Simulation summary

Within r²SCAN+U, Cs2NiO3 in C2/m is found to have a D_calc of 4.71 g/cc and an energy relative to the most stable decomposition products of 52 meV/atom.
Ti2VC2 in Fddd was studied in r²SCAN, where its D_calc equals 4.96 g/cc, its energy relative to the most stable decomposition products equals 34 meV/atom, its atomization energy per atom equals 6.66 eV/atom and its density of states at the Fermi level equals 0.43 per eV per atom.
CsZrBr3 in P-6m2 was studied in r²SCAN+rVV10, where its D_calc equals 4.74 g/cc and its atomization energy per atom equals 3.89 eV/atom.
Within r²SCAN, Hf11Ge5O32 in P-4 is found to have a D_calc of 9.17 g/cc, an energy relative to the most stable decomposition products of 17 meV/atom and an atomization energy per atom of 6.93 eV/atom.
Within r²SCAN, CuCd2AlTe4 in I-4 is found to have a D_calc of 5.52 g/cc, an energy relative to the most stable decomposition products of 4 meV/atom and an atomization energy per atom of 2.83 eV/atom.
Rb2Be2PtSe4 in C2/m was studied in r²SCAN+rVV10, where its D_calc equals 5.45 g/cc, its energy relative to the most stable decomposition products equals 13 meV/atom and its atomization energy per atom equals 3.93 eV/atom.
half-Heusler NbRuSb in F-43m was studied in r²SCAN, where its D_calc equals 8.96 g/cc, its energy relative to the most stable decomposition products equals -218 meV/atom and its atomization energy per atom equals 5.62 eV/atom.
Be2SiC2 in P-4m2 was studied in r²SCAN, where its D_calc equals 2.85 g/cc, its energy relative to the most stable decomposition products equals 104 meV/atom and its atomization energy per atom equals 5.69 eV/atom.
Within r²SCAN+rVV10, Hf3Te2 in I4/mmm is found to have a D_calc of 10.60 g/cc, an energy relative to the most stable decomposition products of -30 meV/atom, an atomization energy per atom of 5.72 eV/atom and a density of states at the Fermi level of 0.38 per eV per atom.
Within r²SCAN, LaEuO3 in P3m1 is found to have a D_calc of 7.31 g/cc, an energy relative to the most stable decomposition products of 30 meV/atom and an atomization energy per atom of 6.31 eV/atom.
Within r²SCAN, ZrMnAl in Amm2 is found to have a D_calc of 5.55 g/cc, an atomization energy per atom of 4.59 eV/atom and a density of states at the Fermi level of 0.56 per eV per atom.
Cs5Co2O7 in Cmcm was studied in r²SCAN+U, where its D_calc equals 4.54 g/cc and its energy relative to the most stable decomposition products equals 77 meV/atom.
delta-AlO(OH) in Pmn21 was studied in r²SCAN, where its D_calc equals 3.53 g/cc, its energy relative to the most stable decomposition products equals 26 meV/atom and its atomization energy per atom equals 5.37 eV/atom. In experiments on it, the density is 3.533 g/cm³ (δ).
Within r²SCAN, CoGeAs in P21/c is found to have a D_calc of 7.60 g/cc, an atomization energy per atom of 3.94 eV/atom and a density of states at the Fermi level of 0.316 per eV per atom.
LaNiRuSi2 in I-4m2 was studied in r²SCAN, where its D_calc equals 6.91 g/cc, its energy relative to the most stable decomposition products equals 36 meV/atom, its atomization energy per atom equals 5.67 eV/atom and its density of states at the Fermi level equals 0.45 per eV per atom.
Mn2Ge3O8 in P63mc was studied in r²SCAN+U+rVV10, where its D_calc equals 5.36 g/cc and its energy relative to the most stable decomposition products equals 61 meV/atom.